Crystal; Space group; System; Theory; Result
tetragonal AlGaSrTe4 (101); P4/nbm, #125; slab: large; the study of adsorption in HSE06+D4 (starting from r2SCAN+rVV10's structures); adsorption energy of hydrogen from HSE06 with the D4 dispersion correction 0.44 eV
monoclinic Ti5HfN6 (010); C2/m, #12; -; the study of adsorption in HSE06+D4 (starting from r2SCAN's structures); "adsorption energy of hydrogen from HSE06 with the D4 dispersion correction -0.20 eV; OH adsorption energy (HSE06+D4) -1.638 eV; hydrogen adsorption energy minus OH adsorption energy from HSE06 with the D4 dispersion correction 1.44 eV"
tetragonal GaPd5P (112); P4/mmm, #123; -; the study of adsorption in HSE06+D4 (starting from r2SCAN's structures); adsorption energy of hydrogen from HSE06 with the D4 dispersion correction -0.87 eV
Ba3V2O8; R-3m; (0001) surface; the study of adsorption in HSE06+D4 (starting from r2SCAN's structures); adsorption energy of hydrogen from HSE06 with the D4 dispersion correction 0.66 eV
orthorhombic GaNbGe (010); Cmcm, #63; -; the study of adsorption in HSE06+D4 (starting from r2SCAN's structures); "adsorption energy of hydrogen from HSE06 with the D4 dispersion correction -0.16 eV; adsorption energy of nitrogen from HSE06 with the D4 dispersion correction 0.10 eV; HSE06-D4 adsorption energy of H relative to that of N -0.26 eV"
MoGe; P213; (100) surface; the study of adsorption in HSE06+D4 (starting from r2SCAN's structures); adsorption energy of hydrogen from HSE06 with the D4 dispersion correction -0.47 eV
PtAu2; P-3m1; (0001) surface; the study of adsorption in HSE06+D4 (starting from r2SCAN's structures); "adsorption energy of hydrogen from HSE06 with the D4 dispersion correction -0.01 eV; CO adsorption energy (HSE06+D4) -0.55 eV; hydrogen adsorption energy minus CO adsorption energy from HSE06 with the D4 dispersion correction 0.54 eV"
defect chalcopyrite zinc indium selenide (100); -; -; the study of adsorption in HSE06+D4 (starting from r2SCAN+rVV10's structures); adsorption energy of hydrogen from HSE06 with the D4 dispersion correction 0.27 eV